{"formula": "Y15Bi4Mg5AsSe15", "sg": "P4/mmm", "xc": "r2SCAN+rVV10", "principal plasma energy ratio ħω_p,mid/ħω_p,max": 1, "solar-weighted absorptance of a planar surface [%]": 57, "daylight transmittance at a film thickness of 200 nm [%]": 9, "negative of the ratio of the real to the imaginary part of the permittivity at 555 nm": 0.00, "reflectance (555 nm) [%]": 10, "polarised reflectance contrast ΔR at 555 nm [points]": 0}
{"formula": "Lu2Zr4O11", "sg": "Cm", "xc": "HSE06", "calculated band gap [eV]": 5.56}
{"formula": "alpha-Ta2C", "sg": "P-3m1", "xc": "HSE06, intrinsic part, bands filled at 300 K", "σSH (HSE06) [ħ/e S/cm]": -1392, "σSH (HSE06, spin ∥ spin current) [ħ/e S/cm]": 99}
{"formula": "gallium aluminum oxide Ga3Al3O8", "sg": "P-1, triclinic", "xc": "r2SCAN", "G-modulus [GPa]": 62, "Young's modulus [GPa]": 157}
{"formula": "Ta3Mo4Sb", "sg": "R3", "xc": "r2SCAN", "bulk modulus B [GPa]": 224}
{"formula": "sulvanite-type TaCu3Te4", "case": "temperature: 300", "xc": "derived from AMSET without the carriers' screening of phonons (r2SCAN's bands fitted to HSE06's, with spin-orbit coupling), and from the phonons' Boltzmann equation (r2SCAN)", "ZT_max (p-type, T = 600 K, κph scaled from 300 K)": 0.68}
{"formula": "Ra2Pb", "sg": "Pnma", "case": "(101) surface", "xc": "r2SCAN", "E_surf [J m⁻²]": 0.52}
{"formula": "Si6As8Se3", "sg": "P3m1, trigonal", "xc": "r2SCAN+D4", "density ρ [g/cm^3]": 4.06, "energy above the convex hull of competing phases [meV atom⁻¹]": 103}
{"formula": "wurtzite GaAs", "sg": "P6_3mc, hexagonal", "case": "wavelength: 850, thickness: 600, diameter: 5, bias: 1.2, gap: HSE06, bands: hse06", "xc": "AMSET (on HSE06's bands)", "μe in the photodiode [cm²/(V s)]": 4930.3, "hole drift mobility in the photodiode [cm²/(V s)]": 415.5}
{"formula": "platinum gold oxide Pt2AuO6", "sg": "P4_2/mnm, tetragonal", "xc": "r2SCAN", "cell volume per atom [A^3/atom]": 11.2}
{"formula": "RhLiGeO4", "sg": "Imma, orthorhombic", "xc": "r2SCAN", "bulk modulus B [GPa]": 147}
{"formula": "CuGe3N4", "sg": "Aea2, orthorhombic", "xc": "r2SCAN+rVV10", "density ρ [g/cm^3]": 5.93, "energy above the convex hull of competing phases [meV atom⁻¹]": 123, "atomisation energy per atom [eV atom⁻¹]": 4.51}
{"formula": "magnesium cadmium arsenide MgCd2As2", "sg": "I4_1/acd, tetragonal", "case": "temperature: 300", "xc": "r2SCAN+rVV10", "LTC in the direction of easiest heat flow at 300 K from the phonon Boltzmann equation at the r2SCAN level [W/mK]": 0.87, "average lattice thermal conductivity κL at 300 K without isotope scattering (Boltzmann transport equation, r2SCAN) [W/mK]": 0.81, "fractional four-phonon contribution to the inverse lifetime of heat-carrying phonons at 300 K from Boltzmann transport theory at the r2SCAN level [%]": 13.7, "Λ50 at 300 K (phonon BTE, r2SCAN) [nm]": 47.6, "lattice thermal conductivity along the a axis at 300 K from the Boltzmann transport equation with r2SCAN [W/mK]": 0.87, "lattice thermal cond. κ_latt ∥ b (T = 300 K, r2SCAN, Boltzmann eq.) [W/mK]": 0.87}
{"formula": "lithium yttrium cadmium telluride LiYCd2Te4", "sg": "P3m1, trigonal", "xc": "r2SCAN+rVV10", "G-modulus [GPa]": 11, "Young's modulus [GPa]": 31}
{"formula": "magnesium zirconium nitride Mg2ZrN2", "sg": "P-3m1, trigonal", "xc": "r2SCAN+rVV10", "bulk modulus B [GPa]": 121}
{"formula": "HfP2O7", "sg": "P2_12_12_1, orthorhombic", "xc": "r2SCAN", "calculated band gap [eV]": 6.04}
{"formula": "intermetallic WRu2", "sg": "Cmcm, orthorhombic", "xc": "r2SCAN", "density ρ [g/cm^3]": 14.94, "energy above the convex hull of competing phases [meV atom⁻¹]": 102, "atomisation energy per atom [eV atom⁻¹]": 6.80, "density of states at the Fermi level [per eV per atom]": 0.94}
{"formula": "Mg5Al6O14", "sg": "Pmma", "xc": "PBEsol", "density ρ [g/cm^3]": 3.54, "energy above the convex hull of competing phases [meV atom⁻¹]": 53}
{"formula": "CuCsGeSe3", "sg": "P222_1, orthorhombic", "xc": "HSE06", "calculated band gap [eV]": 1.53}
{"formula": "zincblende MgTe", "xc": "HSE06", "total magnetic moment per atom [μB per atom]": 0.00}
{"formula": "CaSbS2F", "sg": "Pca2_1, orthorhombic", "xc": "an optimally tuned hybrid with spin-orbit coupling", "calculated band gap [eV]": 1.64}
{"formula": "Sc2Lu2Te3Se2S2", "sg": "P-1, triclinic", "case": "(01-2) surface plane", "xc": "r2SCAN", "E_surf [J m⁻²]": 0.31}
{"formula": "MgSi5C5", "sg": "P3m1, trigonal", "xc": "r2SCAN", "E_form [eV atom⁻¹]": -0.23}
{"formula": "vanadium cobalt silicide VCoSi", "sg": "P-62m, hexagonal", "xc": "r2SCAN", "bulk modulus B [GPa]": 197}